Calculated properties

Al₂LiPt [Fm3̄m, cubic] (compare: mixture) was studied in PBEsol against the same mixture, where its energy above the competing phase assemblage at the GGA-PBEsol level equals -29 meV atom⁻¹. Be₃F₁₀K₂Li₂ [Fdd2, orthorhombic] was studied in r²SCAN+rVV10 (remark: without LO-TO splitting), where its ω_max(Γ) equals 1001 1/cm. Within r²SCAN+rVV10 with independent particles and r²SCAN+rVV10's gap, where absorption reaches 1 per μm, Cd₂P₄SiSn [I4̄, tetragonal] is found to have a photon energy at which the absorption coefficient reaches 1 μm⁻¹ of 1.73 eV. Within r2SCAN, B₃Dy₂Na₃O₉ [C2, monoclinic] is found to have a high-frequency dielectric constant of 2.98, a min. optical phonon freq. (Γ point) of 89 1/cm and a top of the phonon spectrum at Γ with the LO–TO correction applied of 1408 1/cm. Within r2SCAN, S₂Si [P4̄m2, tetragonal] is found to have a CBM effective mass of 0.45 m0. Rb2Ga2As2O7 [P-3m1] was studied in HSE06, where its formation energy per atom equals -1.73 eV per atom. CCa₃Cu₂N₄ [P4̄m2, tetragonal] was studied in r2SCAN, where its net magnetization equals 0.00 μB per atom. Within a learned potential, which relaxed it where DFT didn't, LiSbTi₂ [Fm3̄m, cubic] is found to have an equilibrium volume predicted by a machine-learned interatomic potential of 17.03 Å^3/atom, a MLFF formation energy at the MLFF-optimized geometry of -0.176 eV per atom and an energy above hull after MLIP-only relaxation of 343 meV atom⁻¹.